Relaxed structures from a DFT study of atomic F adsorbed on Si-terminated PtSi(011) (axes b < a < c) precovered with 12.7 Pt per nm²

They can include metastable forms and reference structures, such as a clean host or a free molecule. Learned potentials proposed many of the starting structures, and made any amorphous part.

A slab (FPt68Si48), relaxed in rev-vdW-DF2 with the first 48 atoms held:
117
Lattice="13.2958 0 0 -5.9615 11.8844 0 0 0 25" pbc="T T F"
Si 6.135 1.099 6
Si 12.101 1.52 6
Si 1.321 4.07 6
Si 7.286 4.491 6
Si -3.494 7.041 6
Si 2.472 7.462 6
Si 4.988 10.012 6
Si -2.342 10.433 6
Pt 3.877 0.831 6.859
Pt 8.06 2.352 6.859
Pt -0.938 3.802 6.859
Pt 3.245 5.323 6.859
Pt 7.544 6.773 6.859
Pt -1.569 8.294 6.859
Pt 2.729 9.744 6.859
Pt 6.912 11.265 6.859
Pt 10.164 0.376 7.21
Pt 1.167 1.826 7.21
Pt 5.35 3.347 7.21
Pt 9.648 4.797 7.21
Pt 0.535 6.318 7.21
Pt 4.834 7.768 7.21
Pt -4.279 9.289 7.21
Pt 0.019 10.739 7.21
Si 7.906 0.108 8.069
Si 10.422 2.658 8.069
Si 3.091 3.079 8.069
Si 5.607 5.629 8.069
Si -1.723 6.051 8.069
Si 0.793 8.601 8.069
Si 6.758 9.022 8.069
Si -4.021 11.572 8.069
Si 4.608 0.151 9.099
Si 7.124 2.701 9.099
Si -0.206 3.122 9.099
Si 2.31 5.672 9.099
Si 8.275 6.093 9.099
Si -2.505 8.643 9.099
Si 3.461 9.065 9.099
Si 5.977 11.615 9.099
Pt 0.567 0.984 9.958
Pt 4.866 2.433 9.958
Pt 9.049 3.955 9.958
Pt 0.051 5.405 9.958
Pt 4.234 6.926 9.958
Pt 8.533 8.376 9.958
Pt -0.58 9.897 9.958
Pt 3.719 11.347 9.958
Pt 6.974 0.473 10.236
Pt 2.168 3.441 10.234
Pt -2.652 6.411 10.23
Pt 5.833 9.382 10.237
Pt 11.15 1.969 10.265
Pt 6.335 4.943 10.262
Pt 1.519 7.909 10.259
Pt -3.29 10.886 10.264
Si 2.91 1.276 11.146
Si -1.914 4.247 11.148
Si 6.571 7.215 11.149
Si 1.726 10.199 11.121
Si 8.906 1.689 11.204
Si 4.097 4.661 11.215
Si -0.722 7.629 11.203
Si 7.772 10.593 11.21
Si 5.617 1.759 12.211
Si 0.8 4.705 12.198
Si 9.285 7.704 12.209
Si 4.457 10.639 12.192
Si -0.418 1.242 12.348
Si 8.086 4.24 12.348
Si 3.246 7.205 12.357
Si -1.528 10.184 12.359
Pt 1.563 2.465 12.802
Pt 10.066 5.464 12.813
Pt 5.243 8.408 12.815
Pt 0.441 11.413 12.846
Pt 10.513 1.081 12.973
Pt 5.722 4.089 12.989
Pt 0.884 7.038 12.979
Pt -3.912 10.02 12.997
Pt 2.546 9.518 13.187
Pt 3.692 0.548 13.254
Pt 7.813 2.034 13.272
Pt -1.129 3.521 13.255
Pt 2.981 4.987 13.273
Pt 7.366 6.507 13.258
Pt -1.812 7.994 13.267
Pt 6.651 10.915 13.267
Si 4.506 2.62 14.54
Si 3.23 11.529 14.496
Si -0.289 5.555 14.559
Si 8.136 8.592 14.564
Pt 0.033 1.273 14.878
Pt 8.556 4.29 14.898
Pt 3.702 7.24 14.879
Pt -0.998 10.213 14.945
Si 2.257 0.465 15.384
Si 10.76 3.506 15.427
Si 5.94 6.466 15.405
Pt 2.348 2.879 15.489
Pt -2.442 5.927 15.481
Pt 5.949 8.867 15.507
Pt -0.273 7.728 15.591
Pt -3.074 8.647 15.649
Pt 5.303 11.556 15.604
Pt 1.168 11.838 15.604
Pt 9.281 1.747 15.661
Pt 6.548 2.667 15.673
Pt 4.48 4.711 15.676
Pt 1.74 5.601 15.695
Pt -5.217 10.652 15.727
Pt 3.2 9.633 15.903
Pt 4.501 0.758 15.962
Pt -0.281 3.689 15.972
Pt 8.199 6.718 15.961
Si 0.905 9.59 16.457
F 0.692 9.672 18.055

A slab (FPt68Si48), relaxed in rev-vdW-DF2 with the first 48 atoms held:
117
Lattice="13.2958 0 0 -5.9615 11.8844 0 0 0 25" pbc="T T F"
Si 6.135 1.099 6
Si 12.101 1.52 6
Si 1.321 4.07 6
Si 7.286 4.491 6
Si -3.494 7.041 6
Si 2.472 7.462 6
Si 4.988 10.012 6
Si -2.342 10.433 6
Pt 3.877 0.831 6.859
Pt 8.06 2.352 6.859
Pt -0.938 3.802 6.859
Pt 3.245 5.323 6.859
Pt 7.544 6.773 6.859
Pt -1.569 8.294 6.859
Pt 2.729 9.744 6.859
Pt 6.912 11.265 6.859
Pt 10.164 0.376 7.21
Pt 1.167 1.826 7.21
Pt 5.35 3.347 7.21
Pt 9.648 4.797 7.21
Pt 0.535 6.318 7.21
Pt 4.834 7.768 7.21
Pt -4.279 9.289 7.21
Pt 0.019 10.739 7.21
Si 7.906 0.108 8.069
Si 10.422 2.658 8.069
Si 3.091 3.079 8.069
Si 5.607 5.629 8.069
Si -1.723 6.051 8.069
Si 0.793 8.601 8.069
Si 6.758 9.022 8.069
Si -4.021 11.572 8.069
Si 4.608 0.151 9.099
Si 7.124 2.701 9.099
Si -0.206 3.122 9.099
Si 2.31 5.672 9.099
Si 8.275 6.093 9.099
Si -2.505 8.643 9.099
Si 3.461 9.065 9.099
Si 5.977 11.615 9.099
Pt 0.567 0.984 9.958
Pt 4.866 2.433 9.958
Pt 9.049 3.955 9.958
Pt 0.051 5.405 9.958
Pt 4.234 6.926 9.958
Pt 8.533 8.376 9.958
Pt -0.58 9.897 9.958
Pt 3.719 11.347 9.958
Pt 6.973 0.469 10.232
Pt 2.165 3.442 10.232
Pt -2.652 6.415 10.227
Pt 5.837 9.376 10.233
Pt 11.151 1.974 10.263
Pt 6.335 4.952 10.273
Pt 1.522 7.916 10.265
Pt -3.297 10.882 10.28
Si 2.895 1.28 11.144
Si -1.907 4.252 11.139
Si 1.746 10.194 11.143
Si 8.904 1.687 11.203
Si 4.087 4.666 11.213
Si 6.593 7.213 11.185
Si -0.721 7.631 11.204
Si 7.764 10.588 11.222
Si 5.597 1.754 12.206
Si 0.8 4.731 12.203
Si 9.263 7.695 12.21
Si 4.453 10.66 12.195
Si -0.409 1.261 12.335
Si 8.063 4.229 12.333
Si 3.256 7.203 12.338
Si -1.59 10.176 12.351
Pt 1.57 2.492 12.811
Pt 10.041 5.455 12.791
Pt 5.232 8.416 12.804
Pt 0.397 11.395 12.806
Pt 10.515 1.11 12.973
Pt 5.706 4.083 12.982
Pt 0.899 7.058 12.982
Pt -3.951 9.991 13.028
Pt -1.126 3.526 13.245
Pt 3.67 0.569 13.253
Pt 7.789 2.019 13.265
Pt 2.987 5.007 13.286
Pt -1.83 7.964 13.263
Pt 2.523 9.483 13.253
Pt 6.631 10.951 13.261
Pt 7.374 6.517 13.362
Si 4.458 2.671 14.541
Si -0.304 5.602 14.541
Si 3.295 11.575 14.517
Si 8.126 8.484 14.665
Pt 8.53 4.278 14.845
Pt 0.054 1.325 14.877
Pt 3.672 7.293 14.896
Pt -1.124 10.223 14.892
Si 2.257 0.531 15.435
Si 10.75 3.459 15.37
Pt -2.46 5.875 15.435
Si 5.898 6.53 15.374
Si 1.097 9.444 15.395
Pt 2.318 2.939 15.521
Pt 5.918 8.956 15.455
Pt 1.146 11.845 15.513
Pt -5.197 10.67 15.619
Pt 9.23 1.768 15.693
Pt 6.507 2.71 15.669
Pt 4.453 4.761 15.697
Pt 1.712 5.66 15.709
Pt -0.352 7.694 15.686
Pt -3.089 8.581 15.664
Pt 5.345 11.673 15.665
Pt 4.507 0.787 15.946
Pt -0.308 3.739 15.964
Pt 3.328 9.741 15.979
Pt 8.104 6.595 16.118
F 8.622 6.801 18.005
